Formula  Space group  System  Functional  Result
Cd₂Sn₂SeTe₃  R3m  on the lattice of Pb2Sn2SeTe3  DFT (PBEsol)  mean nearest-neighbour (NN) spacing 2.992 Å; mean bond length between the Cd site and its 6 nearest neighbours 3.099 Å
Lu3InS  Pm-3m  on the lattice of Sc3InS  DFT (r2SCAN)  mean nearest-neighbour (NN) spacing 2.601 Å; mean bond length between the Lu site and its 2 nearest neighbours 2.402 Å
YB₂  C2/m  on the lattice of YC2  DFT (r2SCAN)  mean nearest-neighbour (NN) spacing 1.899 Å; avg. 1NN shell distance (B site) 1.579 Å
RhCo₇  Fm3̄m  on the lattice of RhCu7  DFT (r2SCAN)  mean nearest-neighbour (NN) spacing 2.557 Å; mean bond length between the Co site and its 12 nearest neighbours 2.557 Å
InSnS₃  P3̄1m  on the lattice of InGeS3  r2SCAN+D3(BJ)  mean nearest-neighbour (NN) spacing 2.438 Å; mean bond length between the Sn site and its 4 nearest neighbours 2.455 Å
GaBP₂  R3m  +3% uniaxial strain along [1-100], other dimensions held  r2SCAN+D3(BJ)  mean nearest-neighbour (NN) spacing 2.076 Å; shortest P nearest-neighbour distance 1.960 Å; longest P–neighbour distance in the first coordination sphere 2.338 Å
BeTe  F-43m  +4.5% shear strain between [110] and [001]  DFT (r2SCAN)  mean nearest-neighbour (NN) spacing 2.422 Å; shortest Be nearest-neighbour distance 2.422 Å; longest Be–neighbour distance in the first coordination sphere 2.480 Å
YNb₂Ge₂  I4/mmm  on the lattice of YV2Ge2  DFT (r2SCAN)  mean nearest-neighbour (NN) spacing 2.560 Å; mean bond length between the Nb site and its 8 nearest neighbours 2.666 Å
Ga3AlP2Sb2  Amm2  on the lattice of Ga3AlP2As2  DFT (r2SCAN)  mean nearest-neighbour (NN) spacing 2.364 Å; mean bond length between the Sb site and its 4 nearest neighbours 2.505 Å
cubic MgO₂  -  +3% uniaxial strain along [001], other dimensions held  hybrid DFT (HSE06)  mean nearest-neighbour (NN) spacing 1.673 Å; shortest Mg nearest-neighbour distance 2.088 Å; longest Mg–neighbour distance in the first coordination sphere 2.138 Å
YLiAu₄  R3m  on the lattice of YPdAu4  DFT (r2SCAN)  mean nearest-neighbour (NN) spacing 2.837 Å; mean bond length between the Li site and its 6 nearest neighbours 2.720 Å
Sr6Ca2N4Se  R3m  +1.6% biaxial strain in the (0001) plane, other dimensions held  hybrid DFT (HSE06)  mean nearest-neighbour (NN) spacing 2.592 Å; shortest Ca nearest-neighbour distance 2.496 Å; longest Ca–neighbour distance in the first coordination sphere 2.714 Å